First-principles data

r2SCAN predicts that Cl2·H2O [P21] has an energy of formation of -0.64 eV/atom. r2SCAN predicts that Ni7Ti6 [R-3m] has an energy of formation of -0.36 eV/atom.